{"compound": "α-cristobalite SiO₂(101) terminated by 4.9 non-geminal single silanol groups per nm²", "system": "reaction O-Zr(NMe2)3* + H → O-Zr(NMe2)2* + HNMe2 (ligand's removal by a hydrogen atom; following O-H* + Zr(NMe2)4 → O-Zr(NMe2)3* + HNMe2; the grafted Zr is bonded to one O and one OH of the surface), 1.63 nm² cell", "method": "RPBE//r2SCAN+rVV10", "remark": "not checked against measurements; an electron probably moves on adsorption; the surface has already gained unpaired spins", "adsorption energy before reaction (negative if bound) [eV]": -0.74}
{"compound": "amorphous In-Zn oxide (In:Zn = 1:2)", "system": "In atom (bonded to 6 O; 2.91 Å from the defect) at interstitial H (charge -1; as a hydroxyl; nearest metals Zn at 2.5 Å, Zn at 2.5 Å, Zn at 2.7 Å, In at 2.9 Å and Zn at 3.1 Å)", "method": "LAK on r2SCAN geometries", "remark": "such values missed their lab check, which had only other elements; a learned potential made the glass; it may ionize in a larger cell; metals trap two of the electrons, and in HSE06 such forms are almost never as stable as charge +1; includes a lasting rearrangement of the glass", "¹¹⁵In quadrupolar coupling constant C_Q [MHz]": 248}
{"compound": "unmodified Cu₂O (111) surface", "system": "ordered monolayer of the alcohol C18H38O (R-OH → RO* + H*, R = octadecyl, H* on a surface anion), 3.23 molecules per nm², 1 per cell", "method": "rev-vdW-DF2", "remark": "a non-stoichiometric surface may be more stable; protons moved, so the layer isn't quite the equation's product; includes a rearrangement of the surface", "number of gauche defects in the tails [per cell]": 0, "mean number of adsorbate–substrate bonds [per molecule]": 1, "bond length between the molecule's anchoring O atom and the substrate Cu [Å]": 1.95}
{"compound": "amorphous mixed oxide of indium, gallium and zinc in the atomic proportions 3:1:2", "system": "O atom (bonded to 2 In and 1 Zn; 3.90 Å from the defect) at an O vacancy (charge +2; the missing O was bonded to 1 In, 2 Ga and 1 Zn; nearest metals Zn at 2.0 Å, In at 2.1 Å, Ga at 2.2 Å, Ga at 2.3 Å and In at 3.7 Å)", "method": "HSE06 on r2SCAN geometries", "remark": "such values missed their lab check; a learned potential made the glass; includes a lasting rearrangement of the glass", "nuclear quadrupole coupling constant C_Q of ¹⁷O [MHz]": 4.49}
{"compound": "clean copper (111) surface", "system": "ordered monolayer of the phosphonic acid C11H23O3P (R-PO(OH)2 → RPO3H* + ½ H2, R = undec-10-enyl), 4.55 molecules per nm², 1 per cell", "method": "r2SCAN+rVV10 on rev-vdW-DF2 geometries", "remark": "not checked against measurements", "reaction energy per molecule relative to the uncoated surface and gas-phase molecules (negative = favorable) [eV]": -2.43, "work function of the bare surface [eV]": 4.94}
{"compound": "V_OH defect (one H inside an O vacancy) in amorphous Ga₂O₃", "system": "charge +1, with H bonded to Ga at 1.71 Å, Ga at 1.77 Å, and 2.65 Å from the nearest O", "method": "r2SCAN meta-GGA", "remark": "a learned potential made the glass; this method's wavenumbers just missed their lab check", "ω_max of H (harmonic) [cm^-1]": 1509, "net atomic charge of H from Bader analysis [e]": -0.50}
{"compound": "+2 charged peroxide defect (self-trapped holes) in amorphous indium gallium zinc oxide (In:Ga:Zn = 2:1:1)", "system": "on atoms within a few Å of an O site at the top of the valence band, originally bonded to Zn at 1.98 Å, In at 2.15 Å, In at 2.17 Å, In at 2.32 Å, Fermi level at the conduction band minimum, against the perfect film", "method": "DD-PBE0", "remark": "a learned potential made the glass; not checked against measurements, and a related check on crystals missed; one site in one model", "formation energy in charge state +2 [eV]": 2.96}
{"compound": "an isolated pair of neutral Ar and Rh atoms", "system": "lowest electronic state found, classical scattering by the repulsive part of the potential, by centre-of-mass energy", "method": "scalar-relativistic MP2", "remark": "not checked against measurements; less sure, as one determinant describes the pair poorly", "cross section for momentum transfer at an energy of 100 eV [Å²]": 3.82, "cross section for momentum transfer at an energy of 300 eV [Å²]": 2.38, "cross section for momentum transfer at an energy of 1000 eV [Å²]": 1.29, "cross section for momentum transfer at an energy of 3000 eV [Å²]": 0.629}
{"compound": "TaCl_ads + H_ads -> Ta_ads + HCl_ads on TaSi₂(101̄2) (Si-terminated)", "method": "harmonic transition-state theory on r2SCAN+rVV10//rev-vdW-DF2", "remark": "the same calculation in rev-vdW-DF2 missed its lab check on barriers", "log10(kf/s⁻¹) at 200 °C, per site at unit coverages": -21.4, "log10(kf/s⁻¹) at 300 °C, per site at unit coverages": -15.3, "log10(kf/s⁻¹) at 400 °C, per site at unit coverages": -11.1, "log10 of the reverse reaction rate per site in s⁻¹ at unit coverages and 300 °C": 9.7}
{"compound": "bare Ru(0001) surface", "system": "surface Ru atom (bonded to 9 Ru, and to N of the adsorbate; 0.1 Å above the adsorbate-free surface's top heavy atom; one of 2 alike) beside intact adsorbed Zr(NMe2)4, coverage 0.99 per nm²", "method": "r2SCAN ΔSCF on r2SCAN+rVV10 geometries", "remark": "its lab check passed, but had no case like this", "Fermi-referenced Ru 3d5/2 XPS binding energy calibrated to a single measured peak [eV]": 279.78, "XPS chemical shift of Ru 3d5/2 from the substrate component [eV]": -0.21, "initial-state component of the Ru 3d5/2 binding energy shift with respect to the substrate line [eV]": -0.22, "Ru 3d5/2 core-level shift from the substrate line (final-state part only) [eV]": 0.01}
{"compound": "gas-phase dissociative ionization e⁻ + ZnEt(NEt2) → Zn(NEt2) + C2H5⁺ + 2 e⁻", "method": "ωB97M-V//ωB97X-D3(BJ)", "remark": "not checked against measurements", "Eth (thermochemical, 0 K) [eV]": 11.03}
{"compound": "the third intermediate in the aqueous cleavage of the Si-N bond of Si(NH2)3-NHSiH3 (a cluster model of silicon nitride) by H2SO4", "system": "3 further explicit waters, etchant at 1 mol/L, its parts already together, associative path; at this point: adduct", "method": "B3LYP-D4/C-PCM", "Si–N_LG distance (LG: leaving group) [Å]": 1.711, "Si-O bond length (entering group) [Å]": 1.636, "new bond–leaving group bond angle [degrees]": 126}
{"compound": "cubic GaAs", "system": "point defect Bi_Ga, neutral, 1e20 defects/cm³", "method": "HSE06 (partly with r2SCAN force constants) + T-matrix and Boltzmann transport", "remark": "the same calculation in r2SCAN missed its lab check; from a small supercell, whose images affect the defect strongly", "lattice thermal conductivity (T = 300 K, boundary mean free path Λb = 20 nm) [W/(m·K)]": 5.55, "lattice thermal conductivity (T = 300 K, boundary mean free path Λb = 100 nm) [W/(m·K)]": 9.91, "lattice thermal conductivity (T = 300 K, boundary mean free path Λb = 1000 nm) [W/(m·K)]": 14.4}
{"compound": "AlSb", "space_group": "F-43m", "system": "Be on Al's site at the intrinsic stacking fault on (111), charge -1, relative to its site in the bulk on the polar fault's lower-energy side", "method": "r2SCAN (VASP)", "remark": "not checked against measurements; uncertain by about 0.005 eV from the potential step across the fault", "E_seg (hexagonal stacking, 0.5 Å from the fault midplane toward the cation face) [eV]": 0.040, "E_site (hexagonal stacking, 3.1 Å from the fault midplane toward the anion face) [eV]": 0.027, "segregation energy in a cubic-stacked layer 4.0 Å from the fault centre towards the cation face [eV]": 0.018, "segregation energy in a cubic-stacked layer 11.2 Å from the fault centre towards the cation face [eV]": 0.006}
{"compound": "gas-phase dissociation Ru(iPrCp)⁺ → Ru + iPrCp⁺ (rearranged)", "method": "ωB97M-V//ωB97X-D3(BJ)", "remark": "not checked against measurements; an atom's spin-orbit lowering may be too small", "D(0 K) [eV]": 4.86}
{"compound": "gas-phase dissociative ionization e⁻ + SiH3(SiMe3) → SiH3 + SiMe3⁺ + 2 e⁻", "method": "B2GP-PLYP-D3(BJ)//ωB97X-D3(BJ)", "remark": "not checked against measurements", "Eth (thermochemical, 0 K) [eV]": 9.47}
{"compound": "CoTaSi", "space_group": "Pnma", "system": "axes b < a < c", "method": "r2SCAN meta-GGA", "cell length a [Å]": 6.179, "lattice parameter b [Å]": 3.630, "lattice parameter c [Å]": 6.973}
{"compound": "amorphous HfO₂ surface with an OH density of 6.7 nm⁻²", "system": "reaction O-H* + SiMe3Cl → O-SiMe3* + HCl (SiMe3Cl = chlorotrimethylsilane), 1.19 nm² cell, gas at 10 Pa", "method": "transition-state theory on optB88-vdW//r2SCAN+rVV10", "remark": "r2SCAN+rVV10 missed its lab check on sticking probabilities; a lower path may exist; one patch of a glass that a learned potential made; the adsorbed product is no minimum", "base-10 logarithm of the per-site net rate in s⁻¹ at 150 °C, assuming no competing reactions": -1.6, "base-10 logarithm of the per-site net rate in s⁻¹ at 250 °C, assuming no competing reactions": -1.3, "base-10 logarithm of the per-site net rate in s⁻¹ at 350 °C, assuming no competing reactions": -1.1, "base-10 logarithm of the per-site net rate in s⁻¹ at 450 °C, assuming no competing reactions": -1.0}
{"compound": "P21/c monoclinic HfO₂ with cation-site Ta (3.12%) and anion-site N (1.56%)", "system": "stress-free, one quasi-random Hf31TaO63N cell", "method": "r2SCAN meta-GGA", "remark": "not checked against measurements", "minimum pseudocubic lattice parameter [Å]": 5.110, "length of the middle pseudocubic axis [Å]": 5.175, "longest cell edge in the pseudocubic setting [Å]": 5.296}
{"compound": "the gas-phase reaction Al(CH3CH(CH3)O)(C2H5)2 → Al(C2H5)2 + CH3CH(CH3)O", "method": "CCSD(T)//PBE0-D3(BJ)", "remark": "not checked against measurements", "molar enthalpy of reaction at 298 K [kJ/mol]": 499.2}
{"compound": "one In atom on free-standing monolayer 1H-WSe2 with one W vacancy", "system": "where it lands from below", "method": "r2SCAN+rVV10", "remark": "this method missed its lab check", "height above the mid-plane of the sheet [Å]": -3.66}
{"compound": "pristine Mo(110)", "system": "reaction Mo(C6H6)2 → C12H11Mo* + H* (by C-H scission) at a full inhibitor layer of acetylacetone (enol) (bound by Hacac → C5H7O2* + ½ H2; 3.3 per nm²), less one molecule per cell,, 1.54 nm² cell", "method": "optB88-vdW//r2SCAN+rVV10", "remark": "not checked against measurements; a spectator ligand has slipped on or left its metal; a structure isn't fully relaxed", "reaction energy to the adsorbed products, relative to the separated reactants [eV]": 0.10}
{"compound": "gas-phase reaction Al(CH3)2Cp → Al(cyclo[CCHCHCHCH])(CH3) + CH4", "method": "RPBE//PBE0-D3(BJ)", "remark": "not checked against measurements", "molar enthalpy of reaction at 298 K [kJ/mol]": 169.6}
{"compound": "a-GaZnO (Ga:Zn = 5:1)", "system": "O vacancy (charge +1; the missing O was bonded to 3 Ga and 1 Zn; nearest metals Ga at 1.6 Å, Ga at 1.9 Å, Zn at 2.6 Å, Ga at 2.8 Å and Ga at 3.6 Å)", "method": "r2SCAN meta-GGA", "remark": "not checked against measurements; a learned potential made the glass; this form is never the stable one in HSE06", "rms width of the whole ESR spectrum from In, Ga and H hyperfine coupling [mT]": 48.1, "standard deviation of the full EPR spectrum due to In, Ga and H hyperfine splittings excluding the largest-contributing nucleus [mT]": 26.9, "spin participation ratio (as a fraction of a cell of about 170 atoms)": 0.044}